monoclinic NaAl2S3I [Cm, no. 8], biaxially strained by -0.75% in the (001) plane; MACE-MPA-0 (machine-learned potential); average volume per atom: 27 A^3/atom
2H-WS2 [P63/mmc, no. 194], uniaxial [1-100] strain of -1.5%; PET-OMAD-S+D3(BJ) (machine-learned potential); elastic strain energy: 2.949 meV/atom; uniaxial stress σ (positive in tension): -3.815 GPa
TaV2Pd9 [P-3m1]; GGA-PBEsol; formation enthalpy: -0.3 eV/atom
orthorhombic KNa2ZnH5 (potassium sodium zinc hydride) [Immm, no. 71], biaxially strained by -0.5% in the (001) plane; r2SCAN+D3(BJ)-ATM; average volume per atom: 12 A^3/atom
tetragonal AgSc2AsSe2 [I-4m2, no. 119]; GGA-PBEsol (remark: without LO-TO splitting); highest phonon wavenumber at q = 0 (without LO–TO splitting): 269 1/cm
trigonal Cd3Mg3S5Te [P3m1, no. 156]; HSE06 hybrid DFT; average volume per atom: 26 A^3/atom
monoclinic In3AlN4 (indium aluminum nitride) [Pm, no. 6]; MACE-MPA-0 (machine-learned potential) (remark: without LO-TO splitting); highest phonon wavenumber at q = 0 (without LO–TO splitting): 638 1/cm
ZnIn4P4S [R3m]; r2SCAN meta-GGA; average volume per atom: 25 A^3/atom